Formula	System	Functional	Remark	Result
clean GaAs(110) surface	reaction PH2C(CH3)3(g) → PHC(CH3)3* + H* (dissociative adsorption; PHC(CH3)3 goes to the As atom and H to the Ga atom) at two top atoms that face each other across a trough (bare Ga and bare As), 1.35 nm² cell	r²SCAN+rVV10	this method missed its lab check on barriers; a higher saddle may lie on the way	Ea from the adsorbed state 1.30 eV; ΔE‡ measured from the infinitely separated reactants 0.08 eV; barrier for the reverse reaction 0.35 eV
reaction H2* → 2 H* on Rh(111) precovered with 2.5 Me-amd per nm²	1.57 nm² cell, Me-amd: N,N'-dimethylacetamidinate	optB88-vdW//rev-vdW-DF2	the same calculation in rev-vdW-DF2 missed its lab check on clean surfaces' barriers; it may split as it lands	Ea from the adsorbed reactant 0.03 eV
the reaction Al(CH2CHCH2)I* → Al(CH2CHCH2)* + I* on Al-terminated NiAl(100)	-	harmonic transition-state theory on RPBE//rev-vdW-DF2	-	log₁₀ of the forward rate constant kf (s⁻¹) at 200 °C 10.8; log₁₀ of the forward rate constant kf (s⁻¹) at 300 °C 11.0; log₁₀ of the forward rate constant kf (s⁻¹) at 400 °C 11.2; log10 of the reverse rate constant in s⁻¹ at 300 °C, per site at unit coverages 8.8
amorphous Ga-Zn oxide (Ga:Zn = 1:5)	Zn atom (with a share of the trapped electrons; neighbours O at 1.99, 2.03 and 2.13 Å; nearest metal Ga at 2.47 Å; 2.48 Å from the defect) at interstitial H (charge -1; as a hydroxyl; nearest metals Zn at 2.4 Å, Ga at 2.4 Å, Zn at 2.5 Å, Zn at 2.7 Å and Zn at 2.7 Å)	LAK ΔSCF on r²SCAN geometries	not checked against measurements; a learned potential made the glass; metals trap two of the electrons, and in HSE06 such forms are almost never as stable as charge +1; includes a lasting rearrangement of the glass; without the cell's charged background, about 0.2 eV higher per unit of positive charge	Zn 2p BE shift vs. mean Zn BE of the defect-free film 0.06 eV